Re1 S4 Te4 W3 [Pm, monoclinic] by r2SCAN+D3(BJ) => formation energy from the elements -0.36 eV per atom
Al1 In1 P1 Sb1 [P-4m2, tetragonal] by r2SCAN (remark: doubtful: it includes the strain energy of another functional's geometry) => formation energy from the elements -0.32 eV per atom
β-Ag2Te [P21/c, monoclinic] by r2SCAN => formation energy from the elements -0.09 eV per atom; vs lab value: formation enthalpy -36 kJ/mol, or -0.124 eV/atom (298.15 K)
NiCoSi [Pnma] by rVV10 => formation energy from the elements -0.42 eV per atom
In1 La1 Sr2 [Fm-3m, cubic] by PET-OMat-S (machine-learned potential) => formation energy from the elements 0.02 eV per atom
Sb2 Sn1 Te4 [R-3m, rhombohedral] by SCAN (remark: doubtful: it includes the strain energy of another functional's geometry) => formation energy from the elements -0.13 eV per atom; vs lab value: formation enthalpy -143.6 kJ/mol (298 K, EMF measurements)
VPdTe2S2 [P2/m] by PET-OMat-S (machine-learned potential) => formation energy from the elements -0.36 eV per atom
Mo1 Se4 V1 [P-6m2, hexagonal] by rev-vdW-DF2 (remark: doubtful: it includes the strain energy of another functional's geometry) => formation energy from the elements -0.70 eV per atom
C2 Cu1 Zn7 [P4/mmm, tetragonal] by LDA => formation energy from the elements 0.61 eV per atom
B2 Ga3 N6 Sc1 [P3m1, trigonal] by PET-OMAD-S (machine-learned potential) (remark: doubtful: it includes the strain energy of another functional's geometry) => formation energy from the elements -0.14 eV per atom
Fe1 O3 Sb1 [R3c, rhombohedral] by PBE+U => formation energy from the elements -1.67 eV per atom
C1 Hf7 N6 [R-3m, rhombohedral] by r2SCAN => formation energy from the elements -1.89 eV per atom